fluorinated monoclinic HfO2(-111) at a coverage of 18.3 F nm⁻², one impact of a neutral 75 eV Ar atom, incident along the normal, aimed at a point 0.1 Å from the middle of the widest gap between the top atoms, on a line that passes 1.73 Å from F 1.0 Å above the top and 1.85 Å from F 0.3 Å above the top, slab at 0 K, depths below the host's highest atom, negative above it by r2SCAN molecular dynamics (remark: one trajectory, not a mean) => slab kinetic energy at 483.7 fs 10.28 eV
Ruddlesden–Popper (RP) compound Sr5Zr4O13, stress-free, space group Cmc21, the ideal Ruddlesden-Popper cell's axes a ≤ b, single domain at 0 K and fixed strain by LDA (remark: not checked against measurements) => smallest principal static dielectric constant εs,min 23.0, middle eigenvalue of ε_static 28.5, largest eigenvalue of the static dielectric tensor 32.1
splitting of surface-bound MoCl4 into adsorbed MoCl3 and one chlorine adatom on the silicon-terminated (112) face of tetragonal MoSi2 precovered with 7.3 hydrogen atoms per square nanometer, 1.24 nm² cell by rev-vdW-DF2 (remark: this method missed its lab check on clean surfaces' barriers; the layer rearranges into a higher form than its reference, and a lower one may exist) => activation energy from the adsorbed reactant 0.21 eV, ETS − E(gas-phase reactant) -1.91 eV, change in transition-state energy from the clean surface, with both energies relative to the gas 0.74 eV
(100)-oriented Si0.5Ge0.5 with a 2×1 surface whose dimer atoms each carry one H, etch step Cl2(g) → Cl (on the site's neighbour Ge) + Cl (on the site's own Si), with the surface's Si-Ge parted (the first reaction of Cl2 near the Si-Si back bond of (*Ge)(*GeH)(*Si)SiH), at a site with one Si that starts bonded to H at 1.49, Si at 2.36, Ge at 2.40 and Ge at 2.45 Å, 1.22 nm² cell by HSE06-D3(BJ)//r2SCAN+rVV10 (remark: its k-points omit Γ, so the gap may be too wide; one random arrangement of the alloy) => calculated initial thin-slab band gap including surface states 2.07 eV, vacuum-referenced highest occupied eigenvalue of the slab prior to the step -5.26 eV, energy of the lowest unoccupied state of the initial slab, referenced to vacuum -3.19 eV, calculated gap between the highest occupied and lowest unoccupied levels of the thin slab at the TS, including surface states 1.30 eV, calculated HOMO–LUMO gap of the thin slab with the reaction products adsorbed, including surface states 2.12 eV
vacancy-compensated N-doped Hf0.5Zr0.5O2 (monoclinic, P21/c) with 3.12% N on anion sites and 1.56% vacancies on O sites, clamped to the polar phase's (001) plane at 0% biaxial strain, in its own lowest orientation, one quasi-random Hf16Zr16O61N2 cell by HSE06 on r2SCAN+rVV10 geometries (remark: not checked against measurements) => ΔE_HOMO relative to the polar Pca2_1 film, aligned at the anions -0.08 eV, CBM relative to the polar Pca21 film's CBM, anion-aligned 0.22 eV
amorphous In-Ga-Zn-O (In:Ga:Zn = 2:1:1), O atom (bonded to 1 In and 2 Ga; 3.27 Å from the defect) at interstitial H (charge -1; as a hydroxyl; nearest metals Ga at 2.4 Å, In at 2.5 Å, Ga at 2.7 Å, Zn at 2.7 Å and In at 2.7 Å) by r2SCAN (remark: not checked against measurements; a learned potential made the glass; metals trap two of the electrons, and in HSE06 such forms are almost never as stable as charge +1; includes a lasting rearrangement of the glass; without the cell's charged background, about 0.2 eV higher per unit of positive charge; with the core hole its sign may differ) => initial-state O 1s binding energy relative to the average for oxygen in the defect-free film -0.35 eV, initial-state oxygen 1s core-electron binding energy minus that of the same atom without the defect -0.17 eV
CH3CH2OH(ads) on (CH3)3CN-precovered Mo(110) with a (CH3)3CN areal density of 2.9 × 10^14 cm⁻², 1.75 nm² cell by rev-vdW-DF2 => Bader net charge Q_ads -0.06 e, adsorption-induced work function change -0.23 eV, highest harmonic wavenumber of the adsorbate 3343 1/cm
hydroxylated wurtzite ZnO(0001) (5.6 bridging OH/nm²), O atom (in CH4GaO; bonded to H and Ga, and to Zn of the surface) of the adsorbed product of the step O-GaMe2* + H2O → O-GaMe(OH)* + CH4 (earlier: GaMe3 binds at O-H and loses Me as CH4), coverage 0.92 per nm² by HSE06 ΔSCF on r2SCAN+rVV10 geometries (remark: its lab check passed, but had no case like this; the slab has an unscreened polarization field; the slab's own field lowers the top's lines by roughly 0.2 eV against the substrate's; the product may have lower forms) => BE(O 1s) relative to E_vac of the surface prior to adsorption (single-line experimental calibration) 535.01 eV, EB(O 1s) − EB(substrate O 1s) 1.89 eV
NTa (P-6m2), P bound to the N vacancy, P next to 6 Ta and 8 N by RPBE on rescaled r2SCAN geometries (remark: not checked against measurements; the small cell strains the interstitial, raising its energy) => binding energy Eb between the vacancy and the P interstitial (zero-point vibrations omitted, positive if binding is favourable) 8.31 eV, P–vacancy binding energy (relative to interstitial P, positive for attraction, with r2SCAN ZPE correction) 8.30 eV
O vacancy filled by one H in amorphous In-Hf-Zn oxide, In:Hf:Zn atomic ratio 3:1:2, mean over sites by HISS + transition-state theory with r2SCAN prefactors (remark: a learned potential made the glass; not checked against measurements) => log10 rate constant (s⁻¹) at 100 °C for transfer of H from metal to oxygen forming OH, lowest-barrier path, charge state +1 -7.3, log10 rate constant (s⁻¹) at 250 °C for transfer of H from metal to oxygen forming OH, lowest-barrier path, charge state +1 -1.4, log10 rate constant (s⁻¹) at 400 °C for transfer of H from metal to oxygen forming OH, lowest-barrier path, charge state +1 1.9
aqueous Si-O scission with OH⁻ as the etching species (Si(OSiH3)F2-OSiH3 cluster for SiO2), 4 further explicit waters, etchant at 1 mol/L, associative path by ωB97M-V/SMD//B3LYP-D4 (remark: this method missed its lab check; the change with temperature is unreliable) => Gibbs energy of activation at 80 °C taken as the largest increase from the reactants or any preceding minimum 68.3 kJ/mol, log10 of the per-bond transition state theory rate in s⁻¹ at 80 °C in 1 M etchant 2.8
gaseous MoF5(NCO), name: pentafluoro(isocyanato)molybdenum by binary-encounter-Bethe (BEB) theory on G0W0 levels//ωB97X-D3(BJ) (remark: not checked against measurements) => total ionization cross section at an incident electron energy of 15 eV 0.260 Å², total ionization cross section at an incident electron energy of 20 eV 2.22 Å², total ionization cross section at an incident electron energy of 30 eV 6.61 Å², total ionization cross section at an incident electron energy of 50 eV 11.3 Å², total ionization cross section at an incident electron energy of 70 eV 13.3 Å², total ionization cross section at an incident electron energy of 100 eV 14.2 Å²
zinc-blende GaAs (F-43m), Be on Ga's site, charge -1 by r2SCAN (remark: such values missed their lab check; one k-point can split like atoms by about 0.3 eV) => As 3d binding-energy shift from the defect-free crystal in the initial-state approximation (average of 4 atoms 2.3 Å from the defect center) -0.49 eV
partially Cl-substituted Ge(100)-(2×1):H (one H per dimer atom, 0.8 H nm⁻² exchanged for Cl), reaction H(surface) + 1/2 Cl2(g) → Cl(surface) + 1/2 H2(g), 1.28 nm² cell by rev-vdW-DF2//r2SCAN+rVV10 (remark: r2SCAN+rVV10 missed its lab check on metals) => cumulative average reaction energy up to this coverage, starting from zero -1.57 eV
Nb2O5 with an amorphous structure, one N2 molecule, at one cell's bottleneck, in a ring of 7 Nb and 7 O atoms, centred 2 Å from the nearest atom of the undisturbed glass, closest contact N to O 2.38 Å by r2SCAN on r2SCAN+rVV10 geometries (remark: not checked against measurements; a learned potential made the glass; bonds of the glass change; a lower path may be missing) => permeation barrier (highest point on the lowest-barrier path through the glass, relative to the free gas) 2.50 eV
Si2V (P6_222), O bound to the Si vacancy, O next to 1 Si and 2 V by r2SCAN => O LVM energy (lowest of 3 modes, fixed host) 39 meV, ħω_2 of O in the frozen host (ω1 ≤ ω2 ≤ ω3) 62 meV, ħω_max of the three O modes (fixed host) 72 meV
reaction Rh(C2H4)2(Cp)* → Rh(cyclo[CCHCHCHCH])(C2H4)2* + H* on Rh(111) precovered with 7.6 CO per nm², 1.57 nm² cell by RPBE//rev-vdW-DF2 => change in transition-state energy from the clean surface, with both energies relative to the gas 0.38 eV
amorphous gallium zinc oxide with an atomic Ga:Zn ratio of 1:5, O atom (of a hydroxyl; neighbours Ga at 1.90 Å (which has 4 O), Zn at 2.19 Å (4 O), Zn at 2.41 Å (4 O); H at 0.991 Å; 0.99 Å from the defect) at interstitial H (charge +1; as a hydroxyl; nearest metals Zn at 2.4 Å, Ga at 2.5 Å, Zn at 2.6 Å, Zn at 2.6 Å and Zn at 2.8 Å) by r2SCAN with a full core hole (remark: such values missed their lab check; a learned potential made the glass; includes a lasting rearrangement of the glass) => oxygen K-edge absorption threshold shift ΔE relative to the same atom in the absence of the defect 1.00 eV, ΔE_centroid (O K-edge XAS, relative to the same atom without the defect) 0.98 eV
amorphous Ga-Zn oxide (Ga:Zn = 1:2), O atom (bonded to 1 Ga and 3 Zn; 3.66 Å from the defect) at interstitial H (charge +1; as a hydroxyl; nearest metals Ga at 2.5 Å, Zn at 2.6 Å, Zn at 2.7 Å, Ga at 2.8 Å and Zn at 3.0 Å) by LAK on r2SCAN geometries (remark: such values missed their lab check; a learned potential made the glass; includes a lasting rearrangement of the glass) => oxygen-17 quadrupolar coupling C_Q 4.70 MHz
Cu at the Σ9 (114)[1-10] symmetric tilt grain boundary in bcc W, substituting for W, 4.69 solute atoms per nm² by r2SCAN + Landauer transport (remark: this method missed its lab check on pure metals' clean boundaries; the functionals differ widely on the added resistance; may not be converged) => solute-induced increase in specific grain boundary resistance 0.41 fΩ m², AR 1.73 fΩ m², mean electron reflection probability 60.1 %, specific Landauer conductance (per unit area) 0.3468 ×10¹⁵ S/m²
O-deficient, Y-doped monoclinic Hf0.75Zr0.25O2 (P21/c), 12.5% of cation sites holding Y and 3.12% of O sites empty for charge neutrality, stress-free, one quasi-random Hf21Zr7Y4O62 cell by LDA (remark: not checked against measurements) => average high-frequency dielectric constant ε∞ 4.90
Al2O3-on-Al0.25Ga0.75N heterostructure with (0001) substrate orientation, Al atom (bonded to 4 O at 1.75 to 1.78 Å; 2.2 Å from the defect's centre; 4.4 Å into the amorphous Al2O3 from the interface at the Ga face (0001) of Al0.25Ga0.75N) at interstitial H (charge +1; 4.9 Å into the amorphous Al2O3 from the interface at the N face (000-1) of Al0.25Ga0.75N) in a stack by r2SCAN ΔSCF on HSE06 geometries (remark: atoms' shifts narrowly missed their lab check; one small model of the interface; the glass has partly ordered; the frozen core made Al's shifts 12% off in test molecules) => Al 2p core-level shift (CLS) referenced to the same atom in the defect-free cell 1.20 eV
N on Ge's site with added H near the interface of pseudomorphic Si0.5Ge0.5 on Si(001), 3.1 Å into the Si0.5Ge0.5 from interface 1 by HSE06 (remark: one site in one model; not checked against measurements) => binding energy with respect to atomic H (positive = exothermic binding), q = -1 → -1 2.42 eV, binding energy relative to an isolated H atom with the Fermi level at the conduction band minimum of Si0.5Ge0.5 (positive = bound) 2.42 eV
diamond cubic Si, pair made of substitutional germanium and a nitrogen interstitial, net spin 0 μB at charge +1 and 1 μB at charge 0 by HSE06 => (0/1+) donor level above the valence band 0.51 eV, (0/1+) donor level below the conduction band 0.63 eV
splitting of surface-bound CH3CH2CH2C into surface-bound CH3CH2CHC and one hydrogen adatom on the nickel/silicon-terminated (010) face of NiSi (b the shortest axis, c the longest) by rev-vdW-DF2 => C-H separation at the saddle point for the dissociating bond 1.53 Å, ν_imag of the transition state (magnitude, slab frozen) 859 1/cm, net Bader charge of the adsorbate at the transition state -1.44 e, ZPE difference between transition state and initial state -0.15 eV
loss of H from SiHCl3* giving SiCl3* + H* on Si-terminated MnP-type RhSi(011), axes b < a < c, pre-dosed with 12.6 Si per nm², 1.58 nm² cell by harmonic transition-state theory on optB88-vdW//rev-vdW-DF2 (remark: the same calculation in rev-vdW-DF2 missed its lab check on clean surfaces' barriers; the search may have missed a lower arrangement of the layer; may be too fast, as any rise to the separated fragments isn't counted) => log10(k1/s⁻¹), forward step, T = 200 °C 8.4, log10(k1/s⁻¹), forward step, T = 300 °C 9.1, log10(k1/s⁻¹), forward step, T = 400 °C 9.5, reactive sticking coefficient at 300 °C (log10) -2.4
near-interface V_Si for SiO2 on polar-face 4H-SiC (model 3), 0.6 Å into the 4H-SiC from interface 1, the Si face, (0001), of 4H-SiC against SiO2, at a site bonded to 3 C + 1 O, Fermi level at the VBM of 4H-SiC, against Si by HSE06 (remark: one site in one model; not checked against measurements) => formation energy of the defect with charge q = -1 9.58 eV
Ba/Zr co-doped CaTiO3 perovskite (1 Ba replacing Ca and 1 Zr replacing Ti per 8 f.u.), one quasi-random cell, stress-free, space group P1 by PBEsol (remark: not checked against measurements) => frequency of the highest zone-center optical mode (40 atoms per cell, no LO/TO splitting) 805 1/cm
monoclinic ZrO2 (P21/c), F on O's site next to Sr on Zr's site, charge -1, on the O site with 3 Zr at 2.05 to 2.16 Å, atom: F with 2 Zr at 2.09 to 2.23 Å, 1 Sr at 2.31 Å and 3 O at 2.45 to 2.69 Å, part of the defect by HSE06 ΔSCF on r2SCAN geometries (remark: such values missed their lab check, which had only other elements) => F 1s BE shift referenced to the fluorine-on-oxygen defect with charge +1 -0.68 eV
reaction Al(CH3)* → Al* + CH3* on Al-terminated γ-TiAl(110) precovered with 11.0 C per nm², 1.37 nm² cell by rev-vdW-DF2 (remark: the layer has a lower arrangement that the search missed; the saddle has no imaginary mode on a rigid slab; the surface itself rearranges; counts from the reactant's rearranged layer; may include a further rebuilding of the surface) => Al-C separation at the saddle point for the dissociating bond 3.35 Å, ZPE difference between transition state and initial state -0.03 eV
HfO4Zr (Pc), pair made of a magnesium-for-hafnium substitution and a vacant oxygen site, polar orthorhombic phase, Hf and Zr in alternate (001) planes, charge -1, spin 1/2, on the O site with 2 Hf and 1 Zr at a mean 2.11 Å, about C1 symmetry, nucleus: Hf with 6 O at 2.01 to 2.23 Å, 3.58 Å from the atom with the most spin by HSE06 => site spin magnetisation (Voronoi-cell integration) 0.181 electrons, s-projected spin magnetization within the atom's PAW sphere 0.003 electrons, spin-up minus spin-down p occupation in the atom's PAW sphere 0.006 electrons, d-projected spin magnetization within the atom's PAW sphere 0.067 electrons
(101)-oriented alpha-cristobalite SiO2 with a silanol number of 4.9 OH/nm2 (all single silanols), reaction O-SiH(NMe2)2* + H2O → O-Si(NMe2)2(OH)* + H2 (co-reactant's ligand exchange; following O-H* + SiH(NMe2)3 → O-SiH(NMe2)2* + HNMe2; the grafted Si is bonded to one O of the surface), 1.63 nm² cell by transition-state theory on HSE06-D3(BJ)//r2SCAN+rVV10 with a ωB97M-V cluster correction (remark: r2SCAN+rVV10 missed its lab check on barriers; a higher saddle may lie on the way) => log_10 k(300 °C) for barrier crossing by the adsorbed reactant (k in s⁻¹) -4.0, log_10 k(400 °C) for barrier crossing by the adsorbed reactant (k in s⁻¹) -1.6